Calculated properties

We ran LDA on L10 CuNi in P4/mmm and found that its mean Fermi velocity is 2.978 10⁵ m/s.
When TiS2 in P-3m1 is calculated with PBE+D3(BJ), the mean Fermi velocity is 3.344 10⁵ m/s.
We ran PBEsol on CaSn in Cmcm (remark: doubtful) and found that its mean Fermi velocity is 3.898 10⁵ m/s.
When AlInNSb in R3m is calculated with LDA (remark: doubtful), the mean Fermi velocity is 4.588 10⁵ m/s.